Calculated properties

At the PBEsol+DMFT level, CaLaRu2Sn2 [P4mm] (+1.5% biaxial strain in the (001) plane) shows a calculated band gap of 0.00 eV.
At the r2SCAN+rVV10 level, O3S [P21/c] shows a calculated band gap of 6.12 eV.
According to M08-HX, As2FeO [Pmc21] has a calculated band gap of 3.89 eV.
According to r2SCAN, AlInNi2Pt2Ti2 [P-4m2] (at 3 GPa) has a calculated band gap of 0.00 eV.
According to HSE06, AlRh3 [P63/mmc] (on the lattice of Rh3In) has a calculated band gap of 0.00 eV.
At the HISS level, Cr3Si-type Mo3Sn (+0.8% biaxial strain in the (110) plane) shows a calculated band gap of 0.00 eV.
At the DD-r2SCANH level, Ga2O7Si2 [C2/m] (on the lattice of In2Si2O7) shows a calculated band gap of 5.17 eV.
At the HSE06 level, AsCdP3Sn2Zn [P1] shows a calculated band gap of 1.13 eV.
At the revM11 level, BaO4Y2 [Fd-3m] (+1.5% biaxial strain in the (110) plane) shows a calculated band gap of 9.78 eV.
According to HSE06, CoGeIrMn [F-43m] (at 6 GPa) has a calculated band gap of 0.00 eV.
At the HSE06 level, Hf6MoSi4V [C2/m] shows a calculated band gap of 0.00 eV.
According to HISS+SOC, Zr3AlC2N2 [P3m1] (on the lattice of Nb3AlC2N2) has a calculated band gap of 0.00 eV.